According to PBEsol, tetragonal Hf2GeSiS2 (space group P-4m2, #115) has a c44 of 89.59 GPa.